Calculated properties

Compound	Space group	Functional	Result
TiAl2	Cmmm	r2SCAN	titanium 3d occupation number per atom 3.1; occupied Ti 3d band center relative to the Fermi level -1.66 eV; aluminum 3p occupation number per atom 2.3; occupied Al 3p band center relative to the Fermi level -3.63 eV
cubic La2CdIn	No. 225	r2SCAN	indium 5s occupation number per atom 1.2; occupied In 5s band center relative to the Fermi level -5.30 eV; indium 5p occupation number per atom 2.3; occupied In 5p band center relative to the Fermi level -1.28 eV
triclinic Bi4CoFe3O8(AsO4)4	No. 2	r2SCAN+U	oxygen 2p occupation number per atom 5.0; occupied O 2p band center relative to the Fermi level -3.23 eV
tetragonal Ca5AgAl2	No. 140	r2SCAN	silver 4d occupation number per atom 9.9; occupied Ag 4d band center relative to the Fermi level -4.74 eV; aluminum 3p occupation number per atom 3.3; occupied Al 3p band center relative to the Fermi level -1.30 eV
triclinic In11Sb3O24	No. 1	r2SCAN	indium 5s occupation number per atom 0.5; mean energy of the filled indium 5s states measured from the valence band edge -4.63 eV; indium 5p occupation number per atom 0.7; mean energy of the filled indium 5p states measured from the valence band edge -2.91 eV; antimony 5s occupation number per atom 0.7; mean energy of the filled antimony 5s states measured from the valence band edge -7.84 eV
orthorhombic LaRh2Sn	No. 59	r2SCAN	tin 5s occupation number per atom 1.3; occupied Sn 5s band center relative to the Fermi level -8.03 eV; tin 5p occupation number per atom 2.7; occupied Sn 5p band center relative to the Fermi level -3.02 eV
Ni4ZnIn	C2/m	r2SCAN	nickel 3d occupation number per atom 9.0; occupied Ni 3d band center relative to the Fermi level -1.58 eV; zinc 3d occupation number per atom 9.9; occupied Zn 3d band center relative to the Fermi level -7.46 eV; indium 5s occupation number per atom 1.3; occupied In 5s band center relative to the Fermi level -6.90 eV
cubic AlN	No. 216	r2SCAN	aluminum 3p occupation number per atom 0.8; mean energy of the filled aluminum 3p states measured from the valence band edge -2.73 eV; nitrogen 2p occupation number per atom 4.6; mean energy of the filled nitrogen 2p states measured from the valence band edge -2.10 eV
rhombohedral KYTeSe	No. 160	r2SCAN+rVV10	potassium 3p occupation number per atom 6.0; mean energy of the filled potassium 3p states measured from the valence band edge -13.75 eV; yttrium 4d occupation number per atom 1.8; tellurium 5s occupation number per atom 1.7; mean energy of the filled tellurium 5s states measured from the valence band edge -10.03 eV; tellurium 5p occupation number per atom 4.8
tetragonal In2Ga2Ge	No. 127	r2SCAN	gallium 4p occupation number per atom 1.9; occupied Ga 4p band center relative to the Fermi level -4.15 eV; germanium 4s occupation number per atom 1.5; occupied Ge 4s band center relative to the Fermi level -7.77 eV; germanium 4p occupation number per atom 2.5; occupied Ge 4p band center relative to the Fermi level -3.26 eV
rhombohedral La6RuPdPt2	No. 146	r2SCAN	palladium 4d occupation number per atom 9.2; occupied Pd 4d band center relative to the Fermi level -3.45 eV; platinum 5d occupation number per atom 8.9; occupied Pt 5d band center relative to the Fermi level -3.83 eV
4M-YSeF	-	r2SCAN	yttrium 4d occupation number per atom 1.4; mean energy of the filled yttrium 4d states measured from the valence band edge -3.57 eV; selenium 4p occupation number per atom 4.8; mean energy of the filled selenium 4p states measured from the valence band edge -1.64 eV; fluorine 2p occupation number per atom 5.6; mean energy of the filled fluorine 2p states measured from the valence band edge -5.69 eV
GdInO3	Pnma	r2SCAN	gadolinium 5d occupation number per atom 1.2; mean energy of the filled gadolinium 5d states measured from the valence band edge -2.34 eV; gadolinium 4f occupation number per atom 7.1; mean energy of the filled gadolinium 4f states measured from the valence band edge -2.41 eV; indium 5s occupation number per atom 0.5; mean energy of the filled indium 5s states measured from the valence band edge -4.85 eV
La2TaIr3	R-3m	r2SCAN	iridium 5d occupation number per atom 7.9; occupied Ir 5d band center relative to the Fermi level -2.87 eV
cubic InCr2Te4	No. 227	r2SCAN+rVV10	indium 5s occupation number per atom 1.2; occupied In 5s band center relative to the Fermi level -6.50 eV; indium 5p occupation number per atom 1.7; chromium 3d occupation number per atom 4.8; occupied Cr 3d band center relative to the Fermi level -2.61 eV; tellurium 5s occupation number per atom 1.7
monoclinic ErCrO4(OH)	No. 14	r2SCAN	erbium 5d occupation number per atom 1.1; mean energy of the filled erbium 5d states measured from the valence band edge -2.97 eV; chromium 3d occupation number per atom 3.9; mean energy of the filled chromium 3d states measured from the valence band edge -3.81 eV; oxygen 2p occupation number per atom 4.7; mean energy of the filled oxygen 2p states measured from the valence band edge -2.25 eV